First-principles data

* Sr$_3$Ca$_{12}$La (P4/mmm, tetragonal): DFT-r2SCAN net magnetic moment μ 0.00 μ_B/atom
* C$_6$H$_{18}$Cl$_2$O$_6$P$_2$Pd (Cc, monoclinic): r2SCAN+rVV10 shifted to the HSE06 gap refractive index at 589 nm in a direction 40° from the a axis 1.64, n at 589 nm along the indicatrix axis 49° from the crystallographic c axis 1.75, index of refraction for b-polarized light (589 nm) 1.76
* La$_2$RhSi$_3$ (P6/mmm, hexagonal): DFT-r2SCAN unscreened Drude ħω_p 2.67 eV, unscreened plasma energy (minimum over polarisation directions) 2.61 eV, lowest plasmon energy 13.85 eV, fraction of incident sunlight absorbed by an opaque specimen 50 %, daylight transmission at 10 nm thickness 27 %, width of the hyperbolic frequency range 0.00 eV
* Zr$_6$CuTe$_2$ (P$\bar{6}$2m, hexagonal): DFT-r2SCAN C11 204 GPa, C12 84.7 GPa, C13 79.0 GPa, C33 174 GPa, C44 67.0 GPa
* TiCuGa (P$\bar{6}$m2, hexagonal): DFT-r2SCAN mean imaginary part of the interband dielectric function from 800 to 2500 nm 31
* Mg$_2$B$_2$O$_5$ (P2$_1$/c, monoclinic): DFT-r2SCAN C11 240 GPa, C12 72.0 GPa, C13 105 GPa, C22 181 GPa, C23 63.5 GPa, C33 310 GPa
* Zr$_2$ZnGa (P2$_1$/m, monoclinic): DFT-r2SCAN cell volume per atom 19.0 A^3/atom
* La$_2$FeRu$_3$ (R$\bar{3}$m, rhombohedral): r2SCAN with spin–orbit coupling magnetic anisotropy energy density 0.44 MJ/m³, magneto-crystalline anisotropy energy E$_{MCA}$ 0.31 meV per magnetic atom, spin magnetization 0.40 T
* MgHf$_3$Ni$_8$ (R3m, rhombohedral): DFT-r2SCAN mean imaginary part of the interband dielectric function from 800 to 2500 nm 54
* BaGeP (P2$_1$/m, monoclinic): r2SCAN+rVV10 interband contribution to ε$_2$ at 3 eV 5.9, interband contribution to ε$_2$ at 5 eV 8.8
* FePt5Cu4 (P4/mmm): r2SCAN with spin–orbit coupling magnetic anisotropy energy density 2.18 MJ/m³, magneto-crystalline anisotropy energy E$_{MCA}$ 1.8 meV per magnetic atom
* Pd$_2$Te (Pnma, orthorhombic): DFT-r2SCAN V$_{zz}$ at the Te nucleus -3.81 ×10²¹ V/m², asymmetry parameter of the electric field gradient at Te 0.78